Crystal & System & Functional & E$_{kin}$,⊥ of the C atom at 36.93 fs [eV] & E$_{kin}$,⊥ of the C atom at 47.67 fs [eV] \\
\hline
freestanding 1LG & recoil ejection of C from the surface, kick along the outward normal to the C atom, which has 3 C-C bonds to the surface and is outermost, 3.91 nm² cell at 0 K, one trajectory after a recoil of 21.82 eV & r2SCAN molecular dynamics & 1.67 & 1.48 \\